First-principles data

formula  system  functional  remark  result
van der Waals stack of 3 MoS2 monolayers in an AbA–BaB–AbA arrangement  registry given bottom first, anions in caps  rev-vdW-DF2 with spin-orbit coupling  not checked against measurements  VBM at Γ relative to the vacuum level above -5.616 eV; VBM weight on layer 1 from the bottom 21 %; VBM weight on layer 2 from the bottom 59 %; VBM weight on layer 3 from the bottom 21 %; conduction band edge at a fraction 0.53 of the path from Γ to K with respect to the vacuum level above the slab -4.557 eV; layer 1 character of the conduction-band minimum (bottom layer = 1) 23 %
bilayer of WSSe (S-W-Se from the bottom) on MoSSe (S-Mo-Se from the bottom) in AbA BcB stacking  stacking listed bottom to top, anions in uppercase, layers strained to a common in-plane lattice constant  rev-vdW-DF2 with spin-orbit coupling  not checked against measurements  VBM at Γ relative to the vacuum level above -4.700 eV; VBM weight on layer 1 from the bottom 69 %; VBM weight on layer 2 from the bottom 31 %; conduction band edge at a fraction 0.55 of the path from Γ to K with respect to the vacuum level above the slab -3.673 eV; layer 1 character of the conduction-band minimum (bottom layer = 1) 17 %; layer 2 character of the conduction-band minimum (bottom layer = 1) 83 %
a bilayer of H-WSTe (Te-W-S from the bottom) on WSe2 in AbA CaC stacking  sites lettered from the bottom, anions in capitals, strained to a common lattice  rev-vdW-DF2 with spin-orbit coupling  not checked against measurements  E_VBM − E_vac (top-side vacuum, k at 0.06 of Γ→K) -5.938 eV; VBM weight on layer 1 from the bottom 3 %; VBM weight on layer 2 from the bottom 97 %; E_CBM(K) − E_vac (top side) -5.133 eV; layer 1 character of the conduction-band minimum (bottom layer = 1) 100 %; layer 2 character of the conduction-band minimum (bottom layer = 1) 0.00 %
a 5-layer stack of WS2 in AbA CaC AcA CbC BcB stacking  sites lettered from the bottom, anions in capitals  r²SCAN+rVV10  not checked against measurements  VBM at Γ relative to the vacuum level above -5.358 eV; VBM weight on layer 1 from the bottom 5 %; VBM weight on layer 2 from the bottom 19 %; VBM weight on layer 3 from the bottom 34 %; VBM weight on layer 4 from the bottom 34 %; VBM weight on layer 5 from the bottom 9 %
In2Se3 monolayer (α-In2Se3 type)  under +1% biaxial strain, relaxed from a polar initial structure, fourfold-coordinated metal at the bottom and sixfold-coordinated metal on top  PBEsol with spin-orbit coupling  not checked against measurements  Ev relative to the top-surface vacuum level (maximum at k = 0.35 × ΓM from Γ) -6.369 eV; conduction band minimum at Γ relative to the top vacuum level -5.612 eV
α-In2Se3-like monolayer In2S3  under +4% biaxial strain, relaxed from a polar initial structure, fourfold-coordinated metal at the bottom and sixfold-coordinated metal on top  PBEsol with spin-orbit coupling  not checked against measurements  absolute K-point VBM position (referenced to the vacuum above) -7.053 eV; conduction band minimum at Γ relative to the top vacuum level -6.164 eV
a parallel bilayer of MoSe2 in AbA BcB stacking  at +1% biaxial strain, sites lettered from the bottom, anions in capitals  HSE06 on r²SCAN+rVV10 geometries  not checked against measurements  VBM at Γ relative to the vacuum level above -5.546 eV; VBM weight on layer 1 from the bottom 47 %; VBM weight on layer 2 from the bottom 53 %; E_CBM(K) − E_vac (top side) -4.027 eV; layer 1 character of the conduction-band minimum (bottom layer = 1) 100 %; layer 2 character of the conduction-band minimum (bottom layer = 1) 0.00 %
MoSSe/WSe2 bilayer (AbA BaB stacking, top layer ordered S-Mo-Se from the interface outward)  stacking listed bottom to top, anions in uppercase, layers strained to a common in-plane lattice constant  optB86b-vdW  not checked against measurements  absolute VBM position (referenced to the vacuum above) -4.628 eV; conduction band edge Ec relative to the vacuum level on the upper side -3.956 eV
5-layer stack of H-MoTe2 in AbA BcB AbA BcB AbA stacking  registry given bottom first, anions in caps  r²SCAN+rVV10  not checked against measurements  VBM at Γ relative to the vacuum level above -4.960 eV; VBM weight on layer 1 from the bottom 6 %; VBM weight on layer 2 from the bottom 27 %; VBM weight on layer 3 from the bottom 35 %; VBM weight on layer 4 from the bottom 27 %; VBM weight on layer 5 from the bottom 6 %
5-layer stack of BN in Ab Bc Cb Ba Ac stacking  registry given bottom first, anions in caps  r²SCAN+rVV10  not checked against measurements  absolute K-point VBM position (referenced to the vacuum above) -5.729 eV; VBM weight on layer 1 from the bottom 100 %; VBM weight on layer 2 from the bottom 0.00 %; VBM weight on layer 3 from the bottom 0.00 %; VBM weight on layer 4 from the bottom 0.00 %; VBM weight on layer 5 from the bottom 0.00 %
a stack of WS2, MoS2 and WS2 (bottom to top) in AbA CaC AcA stacking  sites lettered from the bottom, anions in capitals, strained to a common lattice  r²SCAN+rVV10  not checked against measurements  VBM at Γ relative to the vacuum level above -5.480 eV; VBM weight on layer 1 from the bottom 33 %; VBM weight on layer 2 from the bottom 48 %; VBM weight on layer 3 from the bottom 19 %; E_CBM(K) − E_vac (top side) -4.363 eV; layer 1 character of the conduction-band minimum (bottom layer = 1) 0.00 %
monolayer PtSe2 on a polar monolayer of α-In2Se3-type Ga2Se3  1×1 on 1×1 cells, the polar layer strained to fit, the polar layer's dipole away from PtSe2, which lies on its sixfold side  r²SCAN+rVV10  not checked against measurements  E_VBM − E_vac (top-side vacuum, k at 0.31 of Γ→K) -5.916 eV; VBM weight on layer 1 from the bottom 18 %; VBM weight on layer 2 from the bottom 82 %; E_CBM(M) − E_vac (top side) -4.931 eV; layer 1 character of the conduction-band minimum (bottom layer = 1) 95 %; layer 2 character of the conduction-band minimum (bottom layer = 1) 5 %